amorphous mixed oxide of indium, gallium and zinc in the atomic proportions 1:1:2, O atom (neighbours Zn at 1.88 Å (which has 3 O), Zn at 1.93 Å (5 O), Zn at 1.94 Å (4 O); 3.32 Å from the defect) at an O vacancy (charge 0; the missing O was bonded to 2 In and 2 Zn; nearest metals Zn at 1.7 Å, In at 2.0 Å, In at 2.1 Å, Zn at 2.4 Å and In at 3.2 Å), 1 eV line broadening, absolute energy scale set by the measured peak of ZnO / r2SCAN with a full core hole (remark: such values missed their lab check; a learned potential made the glass) / leading-edge position of the O K-edge XAS at σ_abs = 0.25 Mb: 531.69 eV / O K-edge XAS centroid (528–548 eV): 538.57 eV / position of the 1st of 3 absorption peaks at the O K edge: 534.7 eV / O K-edge XAS peak position (peak 2 of 3): 537.6 eV / O K-edge photoabsorption peak location (no. 3 of 3): 542.8 eV
clean W(110), band of the antisymmetric deformation of CH3 bonded to C (2 modes per cell) at the reacting site after the step EtSH → SEt* + H* (EtSH dissociates at a bond to H), computational cell 1.1 nm² in area / r2SCAN+rVV10 (remark: not checked against measurements; the product may have lower forms) / IR band intensity per simulation cell (electric field along the surface normal): 3.4 km/mol
B1-phase GaN with Li occupying 4.17% and P occupying 4.17% of cation sites, zero pressure, one Ga44Li2P2N48 SQS / r2SCAN+rVV10 (remark: the same calculation in HSE06 missed its lab check) / calculated VBM–CBM gap (counting any defect levels): 1.49 eV
gaseous Si(NEt2)2, name: bis(diethylamido)silicon / G0W0@ωB97X-D3(BJ)//ωB97X-D3(BJ) / binding energy of the occupied level numbered 19 from the HOMO, degenerate sets counted once: 19.2 eV
AlN(0001) with 0.75 ML OH and 0.25 ML H2O together capping every top Al atom, surface O atom (bonded to H and Al; accepting an H bond from N, donating an H bond to O; level with the adsorbate-free surface's top heavy atom) beside reacted NH3 (turned into NH4 (with H from the slab, with no bond to the surface)), surface coverage 1.00 nm⁻² / r2SCAN on r2SCAN+rVV10 geometries (remark: the slab has an unscreened polarization field; the surface is metastable, as it has a lower form; other products may be lower) / ground-state QTAIM charge of O: -1.48 e / Bader charge of O with the core hole (hole charge included): -0.87 e
chlorinated α-Al2O3(0001), with 5.1 terminal Cl and 5.1 bridging OH per nm², surface Al atom (bonded to 3 O and Cl, and to O of the adsorbate; 1.9 Å below the adsorbate-free surface's top heavy atom; one of 2 alike) beside the adsorbed product of the step O-H* + Ti(OiPr)4 → O-Ti(OiPr)3* + iPrOH, coverage 0.73 per nm² / r2SCAN ΔSCF on r2SCAN+rVV10 geometries (remark: its lab check passed, but had no case like this; its calibration, in a metal, may not carry over; the product may have lower forms) / EB(Al 2p3/2) (adsorbate-free surface E_vac = 0, calibrated to one experimental line): 81.61 eV
anatase TiO2:Hf (I41/amd) with Hf_Ti on 3.12% of Ti sites, 9.1×10²⁰ cm⁻³, periodic charge-neutral doping, pristine r2SCAN lattice constants, SOC not included / r2SCAN meta-GGA (remark: not checked against measurements) / dopant-induced VB edge shift (host-core reference): -0.010 eV / Bloch spectral weight of the VB edge: 99 % / Hf character of the VBM: 0.2 % / ΔEC on doping (host-core aligned): 0.022 eV / Bloch character retained by the conduction band edge: 97 % / Hf share of the CB edge: 0.5 %
Al(CH3)2Cl adsorbed on the Al/Sc-terminated (111) surface of Al3Sc precovered with Al at 16.4 nm⁻², slab area 1.16 × 10⁻¹⁴ cm² per cell / optB88-vdW//rev-vdW-DF2 (remark: the same calculation in rev-vdW-DF2 missed its lab check on clean surfaces; the surface itself rearranges; an adsorbed state may be short-lived; it binds differently on the clean surface) / adsorption energy difference from the bare surface (positive if weaker): -0.05 eV
amorphous InGaZnO4, O atom (bonded to 2 In and 2 Zn; 2.81 Å from the defect) at an O vacancy with one H 3.4 Å away (charge -1; as H on metal; the missing O was bonded to 3 In and 1 Ga; the metals nearest to the vacant site are Ga at 1.5 Å, Zn at 1.9 Å, Ga at 2.2 Å, Zn at 3.2 Å and Ga at 3.3 Å) / r2SCAN meta-GGA (remark: not checked against measurements; a learned potential made the glass; metals trap two of the electrons, and in HSE06 such forms are almost never as stable as charge +1; without the cell's charged background, about 0.2 eV higher per unit of positive charge; with the core hole its sign may differ) / initial-state oxygen 1s core-electron binding energy minus its mean value in the film without defects: -0.62 eV / O 1s binding energy shift in the initial-state approximation, relative to the same atom without the defect: -0.06 eV
amorphous mixed oxide of indium, gallium and zinc in the atomic proportions 5:1:6, O atom (bonded to 2 In and 2 Zn at 2.05 to 2.24 Å), undefected host, quenched structure no. 7 / r2SCAN meta-GGA (remark: such values missed their lab check; a learned potential made the glass) / nuclear quadrupole coupling constant C_Q of ¹⁷O: 4.82 MHz / electric-field-gradient (EFG) asymmetry η: 0.68
TiSi [Pnma], Pt diffusion by exchange with a vacancy, replacing titanium, paired with a titanium vacancy, with b < c < a / r2SCAN meta-GGA (remark: not checked against measurements) / solute–vacancy binding enthalpy at 0 K (positive when the pair is bound): 0.58 eV
a shorted capacitor of polar (Pca21) HfO2 (111) between Ru(0001) electrodes, 6 cation planes thick, hcp Ru strained to fit the film, abrupt single-domain model, polarization counted from cubic fluorite, with 1/2 H added for each outermost cation at its top interface, polarized away from the top interface, planes counted from the interface that the polarization points away from / r2SCAN+rVV10 (remark: not checked against measurements) / mean Bader charge per cation in cation plane 1: 2.60 e / mean Bader charge per cation in cation plane 2: 2.66 e / mean Bader charge per cation in cation plane 3: 2.66 e / mean Bader charge per cation in cation plane 4: 2.66 e / mean Bader charge per cation in cation plane 5: 2.66 e / mean Bader charge per cation in cation plane 6: 2.52 e